{"compound": "orthorhombic GaLaO3", "space_group": "Pnma, no. 62", "method": "HSE06 hybrid DFT", "lowest optical-branch frequency at the BZ center (negative for an imaginary mode) [cm-1]": 77.29}
{"compound": "HgTe", "space_group": "P42/mnm, no. 136", "system": "(001) plane strained biaxially by +0.5%", "method": "Stillinger-Weber (force field)", "lowest optical-branch frequency at the BZ center (negative for an imaginary mode) [cm-1]": 16.42}
{"compound": "GaAl3PAsSb2", "space_group": "Amm2, no. 38", "method": "DFT (PBEsol)", "lowest optical-branch frequency at the BZ center (negative for an imaginary mode) [cm-1]": 49.59}
{"compound": "AgF", "space_group": "I4/mmm", "system": "on the lattice of HgF", "method": "rVV10", "lowest optical-branch frequency at the BZ center (negative for an imaginary mode) [cm-1]": 36.49}
{"compound": "In3Cd2NaBa6", "space_group": "Immm, no. 71", "method": "r2SCAN meta-GGA", "lowest optical-branch frequency at the BZ center (negative for an imaginary mode) [cm-1]": 24.39}
{"compound": "Si3C", "space_group": "P-3m1, no. 164", "system": "under uniaxial strain of +2% in the [11-20] direction", "method": "HSE12s", "lowest optical-branch frequency at the BZ center (negative for an imaginary mode) [cm-1]": 89.99}
{"compound": "InAlSn2", "space_group": "P4/mmm", "method": "r2SCAN meta-GGA", "lowest optical-branch frequency at the BZ center (negative for an imaginary mode) [cm-1]": 22.83}
{"compound": "YGe3", "space_group": "Cmcm", "method": "HISS", "lowest optical-branch frequency at the BZ center (negative for an imaginary mode) [cm-1]": 45.78}
{"compound": "WMo2Cr3B6", "space_group": "C2, no. 5", "system": "cell parameters taken from Ta3Mo2WB6", "method": "MACE-MPA-0 (machine-learned potential)", "lowest optical-branch frequency at the BZ center (negative for an imaginary mode) [cm-1]": 100.6}
{"compound": "Al2PAsO8", "space_group": "Cmmm, no. 65", "method": "PET-MAD-S 1.6 (machine-learned potential)", "lowest optical-branch frequency at the BZ center (negative for an imaginary mode) [cm-1]": 197.1}
{"compound": "HgCd5S5Se", "space_group": "P3m1, no. 156", "method": "PET-MAD-S 1.6 (machine-learned potential)", "lowest optical-branch frequency at the BZ center (negative for an imaginary mode) [cm-1]": 19.68, "mean phonon thermal conductivity κ_ph at a temperature of 300 K [W/m·K]": 1.736, "lattice thermal conductivity perpendicular to the c axis at 300 K [W/m·K]": 2.188, "lattice thermal conductivity in the c direction at 300 K [W/m·K]": 0.832, "direction-averaged lattice contribution to the thermal conductivity at 300 K with every element isotopically pure [W/m·K]": 1.784}
{"compound": "InBiF4", "space_group": "C2/c, no. 15", "system": "cell parameters taken from LuInF4", "method": "DFT (PBEsol)", "lowest optical-branch frequency at the BZ center (negative for an imaginary mode) [cm-1]": -59.36}
{"compound": "PdAgO2", "space_group": "Pmmm", "system": "+2% biaxial strain in the (001) plane", "method": "BEEF-vdW", "lowest optical-branch frequency at the BZ center (negative for an imaginary mode) [cm-1]": 105.2}
{"compound": "Al3N2As", "space_group": "P3m1", "system": "on the lattice of Ga3N2As", "method": "MACE-MPA-0 (machine-learned potential)", "lowest optical-branch frequency at the BZ center (negative for an imaginary mode) [cm-1]": 53.87}
{"compound": "HgP2", "space_group": "C2/m, no. 12", "method": "DFT (PBEsol)", "lowest optical-branch frequency at the BZ center (negative for an imaginary mode) [cm-1]": -201.5}
{"compound": "Ga3CuAs2Se2", "space_group": "P-4m2, no. 115", "method": "DFT-LDA", "lowest optical-branch frequency at the BZ center (negative for an imaginary mode) [cm-1]": 55.47}